First-principles data

[r²SCAN+rVV10] SnClF [Pnma]: density = 4.21 g/cm³, energy above competing phases = 24 meV/atom, cohesive energy = 3.72 eV/atom